First-principles data

Task: estimate the a collision-limit estimate on ωB97M-V//PBE0-D3(BJ) result for the gas-phase reaction [Ga(vinyl)Cl2]2 → 2 Ga(vinyl)Cl2 (remark: not checked against measurements).
Answer: common logarithm of an upper bound on the high-pressure-limit rate constant in s⁻¹ at 200 °C 9.2, common logarithm of an upper bound on the high-pressure-limit rate constant in s⁻¹ at 300 °C 11.0 and common logarithm of an upper bound on the high-pressure-limit rate constant in s⁻¹ at 400 °C 12.2

Q: What does a collision-limit estimate on PBE0-D3(BJ) give for the gas-phase reaction InH2(iBu) → InH2 + iBu (remark: not checked against measurements)?
A: The common logarithm of an upper bound on the high-pressure-limit rate constant in s⁻¹ at 200 °C is -8.0, the common logarithm of an upper bound on the high-pressure-limit rate constant in s⁻¹ at 300 °C is -3.3 and the common logarithm of an upper bound on the high-pressure-limit rate constant in s⁻¹ at 400 °C is 0.0.

Q: What does a collision-limit estimate on ωB97M(2)//PBE0-D3(BJ) give for the gas-phase reaction WF(OH)5 → W(OH)5 + F (remark: not checked against measurements)?
A: The common logarithm of an upper bound on the high-pressure-limit rate constant in s⁻¹ at 200 °C is -30.1, the common logarithm of an upper bound on the high-pressure-limit rate constant in s⁻¹ at 300 °C is -21.8 and the common logarithm of an upper bound on the high-pressure-limit rate constant in s⁻¹ at 400 °C is -16.0.

Task: estimate the a collision-limit estimate on ωB97M-V//PBE0-D3(BJ) result for the gas-phase reaction Y(acnac)3 → Y(acnac)2 + acnac (acnac: 4-methylamino-3-penten-2-onato) (remark: not checked against measurements; the functionals disagree widely).
Answer: common logarithm of an upper bound on the high-pressure-limit rate constant in s⁻¹ at 200 °C -36.1, common logarithm of an upper bound on the high-pressure-limit rate constant in s⁻¹ at 300 °C -26.1 and common logarithm of an upper bound on the high-pressure-limit rate constant in s⁻¹ at 400 °C -19.1

Task: estimate the a collision-limit estimate on PBE0-D3(BJ) result for the gas-phase reaction Hf(NiPr2)(OMe)3 → Hf(OMe)3 + NiPr2 (remark: not checked against measurements).
Answer: common logarithm of an upper bound on the high-pressure-limit rate constant in s⁻¹ at 200 °C -17.7, common logarithm of an upper bound on the high-pressure-limit rate constant in s⁻¹ at 300 °C -10.7 and common logarithm of an upper bound on the high-pressure-limit rate constant in s⁻¹ at 400 °C -5.9

Task: estimate the a collision-limit estimate on ωB97M(2)//PBE0-D3(BJ) result for the gas-phase reaction B(NMe2)2(OH) → B(NMe2)2 + OH (remark: not checked against measurements).
Answer: common logarithm of an upper bound on the high-pressure-limit rate constant in s⁻¹ at 200 °C -46.7, common logarithm of an upper bound on the high-pressure-limit rate constant in s⁻¹ at 300 °C -35.3 and common logarithm of an upper bound on the high-pressure-limit rate constant in s⁻¹ at 400 °C -27.3

Q: What does a collision-limit estimate on ωB97M(2)//PBE0-D3(BJ) give for the gas-phase reaction LaI2 → LaI + I (remark: not checked against measurements; a ground state's spin is unsure)?
A: The common logarithm of an upper bound on the high-pressure-limit rate constant in s⁻¹ at 200 °C is -25.5, the common logarithm of an upper bound on the high-pressure-limit rate constant in s⁻¹ at 300 °C is -18.4 and the common logarithm of an upper bound on the high-pressure-limit rate constant in s⁻¹ at 400 °C is -13.4.

Task: estimate the a collision-limit estimate on PBE0-D3(BJ) result for the gas-phase reaction Co(MeCp)(C4H6) → Co(C4H6) + MeCp (C4H6: butadiene) (remark: not checked against measurements; a ground state's spin is unsure).
Answer: common logarithm of an upper bound on the high-pressure-limit rate constant in s⁻¹ at 200 °C -17.7, common logarithm of an upper bound on the high-pressure-limit rate constant in s⁻¹ at 300 °C -10.8 and common logarithm of an upper bound on the high-pressure-limit rate constant in s⁻¹ at 400 °C -6.0

Q: What does a collision-limit estimate on ωB97M-V//PBE0-D3(BJ) give for the gas-phase reaction [InMe2(OMe)]2 → 2 InMe2(OMe) (remark: not checked against measurements)?
A: The common logarithm of an upper bound on the high-pressure-limit rate constant in s⁻¹ at 200 °C is -3.1, the common logarithm of an upper bound on the high-pressure-limit rate constant in s⁻¹ at 300 °C is 0.9 and the common logarithm of an upper bound on the high-pressure-limit rate constant in s⁻¹ at 400 °C is 3.7.

Q: What does a collision-limit estimate on PBE0-D3(BJ) give for the gas-phase reaction Mo(NEt2)5 → Mo(NEt2)4 + NEt2 (remark: not checked against measurements; at the collision or kT/h limit)?
A: The common logarithm of an upper bound on the high-pressure-limit rate constant in s⁻¹ at 300 °C is 13.1 and the common logarithm of an upper bound on the high-pressure-limit rate constant in s⁻¹ at 400 °C is 13.1.

Task: estimate the a collision-limit estimate on ωB97M-V//PBE0-D3(BJ) result for the gas-phase reaction PtF3 → PtF2 + F (remark: not checked against measurements; spin-orbit coupling is treated only roughly).
Answer: common logarithm of an upper bound on the high-pressure-limit rate constant in s⁻¹ at 200 °C -9.2, common logarithm of an upper bound on the high-pressure-limit rate constant in s⁻¹ at 300 °C -4.9 and common logarithm of an upper bound on the high-pressure-limit rate constant in s⁻¹ at 400 °C -1.9

Task: estimate the a collision-limit estimate on CCSD(T)//PBE0-D3(BJ) result for the gas-phase reaction BBr3(NHMe2) → BBr3 + HNMe2 (remark: not checked against measurements).
Answer: common logarithm of an upper bound on the high-pressure-limit rate constant in s⁻¹ at 200 °C 2.4, common logarithm of an upper bound on the high-pressure-limit rate constant in s⁻¹ at 300 °C 5.3 and common logarithm of an upper bound on the high-pressure-limit rate constant in s⁻¹ at 400 °C 7.3